With r2SCAN + spin-orbit coupling, we obtain for V6AlGe [Pm-3] a m_L(V) with spins along the a direction of -0.006 Bohr magnetons.

With r2SCAN, we obtain for Ca₂Pd₇ZnP₃ [I4̄m2, no. 119] a reflectance dip wavelength of 620 nm and a R_min at the reflectivity dip of 47 %.